Calculated properties

Q: What does TASK give for a vacant O site near the interface of SiO2 on both polar faces of GaN (2.5 Å into amorphous SiO2 from interface 1 (Ga face, (0001), of GaN), site bonded to 2 Si) (remark: one site in one model; shallow levels aren't counted; a lower state of another sort isn't counted; the defect moves or rebonds away from this site; a charge may be bound only by the small cell)?
A: The lowest-energy charge state with the Fermi level at the GaN valence band edge is 2 e and the thermodynamically stable charge state at E_F = E_CBM in GaN is 0.00 e.